DFT results

Crystal  Space group  Case  Functional  Result  lab value
C6H10N4O  P-1  external pressure of 1 GPa  HSE06+D3  density 1.392 g/cm³; mean distance to the nearest neighbour 1.116 Å; shortest distance from N to its first shell of neighbours 1.010 Å; longest distance from N to its first shell of neighbours 1.163 Å; change in volume -12.13 %  -
Ag3Cd  C2/m  -  r2SCAN  density 10.05 g/cm³; mean distance to the nearest neighbour 2.915 Å; lattice constant a 9.746 Å; lattice constant b 2.991 Å; lattice constant c 5.039 Å; β of the conventional cell 101.2 °  -
Hg4AuAgZr2  Amm2  -  r2SCAN  density 13.20 g/cm³; mean distance to the nearest neighbour 2.946 Å; lattice constant a 4.753 Å; lattice constant b 6.314 Å; lattice constant c 10.81 Å; mean distance from the Hg site to its 11 nearest neighbours 3.056 Å  -
Be4NaAs2P  C2/m  -  HSE06  density 3.256 g/cm³; mean distance to the nearest neighbour 2.298 Å; lattice constant a 6.430 Å; lattice constant b 3.712 Å; lattice constant c 10.47 Å; β of the conventional cell 101.8 °  -
In2AlSb3  Cmmm  -  PBEsol  density 6.588 g/cm³; mean distance to the nearest neighbour 2.922 Å; lattice constant a 5.932 Å; lattice constant b 17.86 Å; lattice constant c 5.917 Å  -
GaFeSi  C2/m  -  PBEsol  density 6.224 g/cm³; mean distance to the nearest neighbour 2.377 Å; lattice constant a 7.381 Å; lattice constant b 3.481 Å; lattice constant c 7.367 Å; β of the conventional cell 120.0 °  -
MgPbSe2  P4/mmm  -  r2SCAN  density 6.306 g/cm³; mean distance to the nearest neighbour 2.947 Å; lattice constant a 4.172 Å; lattice constant c 5.893 Å; mean distance from the Mg site to its 6 nearest neighbours 2.949 Å  -
Ga2Co4NbMg  P4/mmm  -  r2SCAN  density 8.157 g/cm³; mean distance to the nearest neighbour 2.529 Å; lattice constant a 4.168 Å; lattice constant c 5.770 Å; mean distance from the Nb site to its 8 nearest neighbours 2.524 Å  -
PbAu2  Fd-3m  biaxially strained by -1% in the (001) plane  r2SCAN  density 15.46 g/cm³; mean distance to the nearest neighbour 2.980 Å; shortest distance from Pb to its first shell of neighbours 3.309 Å; longest distance from Pb to its first shell of neighbours 3.475 Å; strain normal to the (001) plane 1.253 %  -
BaOCl  C2/m  -  r2SCAN  density 2.839 g/cm³; mean distance to the nearest neighbour 2.369 Å; lattice constant a 7.673 Å; lattice constant b 7.762 Å; lattice constant c 7.592 Å; β of the conventional cell 102.4 °  -
scheelite-type CaMoO4  I41/a  -  rVV10  density 4.190 g/cm³; mean distance to the nearest neighbour 1.907 Å; lattice constant a 5.258 Å; lattice constant c 11.47 Å; mean distance from the Ca site to its 4 nearest neighbours 2.452 Å  density 4.256 g/cm³ (powellite, tetragonal, X-ray), a = 5.226, c = 11.43 Å (scheelite, 298 K, X-ray diffraction)
Mg6ScY  P4/mmm  -  r2SCAN  density 2.415 g/cm³; mean distance to the nearest neighbour 3.199 Å; lattice constant a 4.590 Å; lattice constant c 9.129 Å; mean distance from the Mg site to its 12 nearest neighbours 3.240 Å  -
Hg2SSe  I41/amd  -  r2SCAN  density 9.463 g/cm³; mean distance to the nearest neighbour 2.749 Å; lattice constant a 5.672 Å; lattice constant c 11.17 Å; mean distance from the Hg site to its 6 nearest neighbours 2.823 Å  -
WMoNb2Pt2S12  C2  -  rev-vdW-DF2  density 6.117 g/cm³; mean distance to the nearest neighbour 2.383 Å; lattice constant a 12.59 Å; lattice constant b 10.12 Å; lattice constant c 5.911 Å; β of the conventional cell 116.5 °  -
RbGeCl3  R-3  -  HSE06  density 2.234 g/cm³; mean distance to the nearest neighbour 2.547 Å; lattice constant a 8.035 Å; lattice constant c 21.09 Å; mean distance from the Ge site to its 6 nearest neighbours 2.988 Å  -
nitrogen  Pa-3  -  r2SCAN+D3(BJ)  density 1.178 g/cm³; mean distance to the nearest neighbour 1.106 Å  density 1.026 g/cm³ (face-centred cubic, single crystal)